First-principles data

Calculations on C$_{3}$H$_{9}$Br$_{2}$IS in C2/c, No. 15 (at p = 2 GPa) with HSE (remark: without LO-TO splitting) yield a highest Γ-point phonon frequency of 3221 cm-1.

With MACE-MPA-0 (machine-learned potential), we obtain for Nb$_{8}$Ni$_{3}$Au in C2/m, No. 12 (remark: without LO-TO splitting) a highest Γ-point phonon frequency of 223 cm-1.

With PET-OMat-S (machine-learned potential), we obtain for Ta$_{3}$W$_{2}$Ru$_{3}$ in Imm2, No. 44 (remark: without LO-TO splitting) a highest Γ-point phonon frequency of 228 cm-1.

Calculations on Ta$_{4}$Fe$_{2}$NiPtSn$_{4}$ in I$\bar{4}$, No. 82 with GGA-PBEsol (remark: without LO-TO splitting) yield a highest Γ-point phonon frequency of 294 cm-1.

With rVV10, we obtain for C$_{4}$H$_{8}$N$_{2}$OS in P2$_{1}$/c, No. 14 (at p = 4 GPa) (remark: doubtful: the cell isn't fully relaxed; without LO-TO splitting) a highest Γ-point phonon frequency of 3439 cm-1.

With MACE-MPA-0 (machine-learned potential), we obtain for InSn3 in I-42d (remark: without LO-TO splitting) a highest Γ-point phonon frequency of 125 cm-1.

Calculations on Hf3NbO8 in P-4m2 with SevenNet-l3i5 (machine-learned potential) (remark: without LO-TO splitting) yield a highest Γ-point phonon frequency of 658 cm-1.

With rVV10, we obtain for C$_{24}$H$_{15}$F$_{6}$O$_{8}$BiS$_{8}$ in P$\bar{1}$, No. 2 (remark: without LO-TO splitting) a highest Γ-point phonon frequency of 3133 cm-1.

With SevenNet-0 (machine-learned potential), we obtain for Ba$_{2}$Ca$_{2}$Sb$_{2}$Se in I4/mmm, No. 139 (remark: without LO-TO splitting) a highest Γ-point phonon frequency of 305 cm-1.

Calculations on C$_{4}$H$_{4}$O$_{2}$ in P$\bar{1}$, No. 2 (at p = 1 GPa) with rVV10 (remark: without LO-TO splitting) yield a highest Γ-point phonon frequency of 3035 cm-1.

With PET-OMAD-S (machine-learned potential), we obtain for Cd$_{3}$Zn$_{2}$Te$_{5}$ in Cm, No. 8 (remark: without LO-TO splitting) a highest Γ-point phonon frequency of 181 cm-1.

With MACE-MPA-0 (machine-learned potential), we obtain for InGa3As3Bi in R3m (remark: without LO-TO splitting) a highest Γ-point phonon frequency of 239 cm-1.

Calculations on NbWAl$_{10}$ in P312, No. 149 with HSE (remark: without LO-TO splitting) yield a highest Γ-point phonon frequency of 400 cm-1.

Calculations on Ba$_{2}$MoO$_{5}$ in I4mm, No. 107 with MACE-MPA-0+D3(BJ) (machine-learned potential) (remark: without LO-TO splitting) yield a highest Γ-point phonon frequency of 855 cm-1.

With MACE-MPA-0 (machine-learned potential), we obtain for ZnHf$_{4}$In$_{5}$ in P4/mmm, No. 123 (remark: without LO-TO splitting) a highest Γ-point phonon frequency of 146 cm-1.

With SevenNet-0+D3(BJ) (machine-learned potential), we obtain for C$_{6}$H$_{8}$N$_{2}$O$_{4}$S in P2$_{1}$/m, No. 11 (remark: without LO-TO splitting) a highest Γ-point phonon frequency of 3324 cm-1.

Calculations on K$_{2}$SrSb$_{2}$O$_{7}$ in I4/mmm, No. 139 with optB88-vdW (remark: without LO-TO splitting) yield a highest Γ-point phonon frequency of 681 cm-1.

With r²SCAN, we obtain for TiBi$_{2}$ScO$_{6}$ in R3, No. 146 (remark: without LO-TO splitting) a highest Γ-point phonon frequency of 672 cm-1.

With PET-MAD-S 1.6 (machine-learned potential), we obtain for MgMoSe$_{4}$ in P2/c, No. 13 (remark: without LO-TO splitting) a highest Γ-point phonon frequency of 283 cm-1.

Calculations on LaCdSbS in R-3m with MACE-MPA-0 (machine-learned potential) (remark: without LO-TO splitting) yield a highest Γ-point phonon frequency of 214 cm-1.

Calculations on MgScBi in P4/nmm with PET-OMat-S (machine-learned potential) (remark: without LO-TO splitting) yield a highest Γ-point phonon frequency of 224 cm-1.

With GGA-PBEsol, we obtain for YRh$_{2}$B$_{2}$C in I4/mmm, No. 139 (remark: without LO-TO splitting) a highest Γ-point phonon frequency of 1286 cm-1.

With PET-MAD-S 1.6 (machine-learned potential), we obtain for hexagonal TaB$_{2}$ (remark: without LO-TO splitting) a highest Γ-point phonon frequency of 831 cm-1.

With GGA-PBEsol, we obtain for Ru3Ni7 in C2/m (remark: without LO-TO splitting) a highest Γ-point phonon frequency of 274 cm-1.

With PET-OMat-S (machine-learned potential), we obtain for LaZnGa in Imma, No. 74 (remark: without LO-TO splitting) a highest Γ-point phonon frequency of 176 cm-1.

Calculations on CePt2Al2 in P4/nmm with SevenNet-0 (machine-learned potential) (remark: without LO-TO splitting) yield a highest Γ-point phonon frequency of 317 cm-1.

Calculations on V$_{5}$MnFe$_{4}$ in P4/mmm, No. 123 with rVV10 (remark: without LO-TO splitting) yield a highest Γ-point phonon frequency of 316 cm-1.

Calculations on NbCo$_{2}$Si in Fm$\bar{3}$m, No. 225 with MACE-MPA-0 (machine-learned potential) (remark: without LO-TO splitting) yield a highest Γ-point phonon frequency of 285 cm-1.

Calculations on NaMg$_{4}$PAs$_{2}$ in P4/mmm, No. 123 with HSE (remark: without LO-TO splitting) yield a highest Γ-point phonon frequency of 332 cm-1.

Calculations on SbAsTe$_{3}$ in P2$_{1}$/m, No. 11 with PET-OMat-S (machine-learned potential) (remark: without LO-TO splitting) yield a highest Γ-point phonon frequency of 190 cm-1.

Calculations on La$_{3}$Ag$_{2}$NiSn$_{3}$ in P$\bar{6}$2m, No. 189 with GGA-PBEsol (remark: without LO-TO splitting) yield a highest Γ-point phonon frequency of 171 cm-1.

With AM05, we obtain for Pb$_{2}$ZnSe$_{2}$Te in I$\bar{4}$m2, No. 119 (remark: without LO-TO splitting) a highest Γ-point phonon frequency of 194 cm-1.